DFT results

Ti3V3MoFe [R3], (1+1) SL
functional: LAK
remark: doubtful: it includes the strain energy of another functional's geometry
enthalpy of formation: 0.2 eV per atom

zinc-blende SiSn
functional: DFT (r2SCAN)
V/N: 27 Å^3/atom

CdTi2C [R-3m]
functional: PBEsol+DMFT
largest paramagnetic-state d-shell local moment at long times: 0.076 μB
largest equal-time local magnetic moment of any d shell: 1.579 μB
mass enhancement m*/m: 1.103

PbAt2, two-dimensional crystal, bilayer, 180° twist, At on top of Pb
functional: rVV10
ionization potential (IP): 5.9 eV

Rb2K2AgAuP2 [C2], (1+1) SL
functional: hybrid DFT (HSE06)
effective mass of electrons: 0.37 m0

W6SnPb [F4_132], (2+2) SL
functional: PET-OMAD-S (machine-learned potential)
bulk modulus K: 241 GPa

MnCuCo4Sn2 [P4/mmm], 1 + 1 superlattice
functional: DFT (r2SCAN)
remark: doubtful: it relaxed to a cell whose proportions differ from the given one's by over 8%
V/N: 13 Å^3/atom

epsilon carbide (Fe3C)
functional: DFT (PBEsol)
density of electronic states g(E) within roughly 0.4 eV on either side of the Fermi level: 0.833 states/eV per atom
spin polarization near the Fermi level: -28.57 %
largest atomic spin magnetic moment: 1.856 μB

MoWIrPt5 [Amm2], (1+1) SL
functional: DFT (r2SCAN)
V/N: 15 Å^3/atom

Ta5VPdAu [Pmm2], (1+1) SL
functional: rMS-RPBEl
density of electronic states g(E) within roughly 0.4 eV on either side of the Fermi level: 0.941 states/eV per atom
spin polarization near the Fermi level: 14.39 %
largest atomic spin magnetic moment: 1.266 μB

TaNbNi3 [P2_1/m], (2+2) SL
functional: DFT (PBEsol)
density of electronic states g(E) within roughly 0.4 eV on either side of the Fermi level: 0.602 states/eV per atom

LaAg2AlIn [I4mm], (1+1) SL
functional: DFT-LDA
density of electronic states g(E) within roughly 0.4 eV on either side of the Fermi level: 0.634 states/eV per atom

Sr3NBi [P6_3/mmc]
functional: PET-OMAD-S (machine-learned potential)
enthalpy of formation: -0.9 eV per atom

CsScCdS3 [Cmcm]
functional: DFT (r2SCAN)
effective mass of electrons: 1.49 m0

Sr2H2O2ClBr [P3m1]
functional: DFT (r2SCAN)
calculated band gap Eg: 5.1 eV

Ba2La2Cu2Se3S3 [P-1], (2+2) SL
functional: hybrid DFT (HSE06)
V/N: 28 Å^3/atom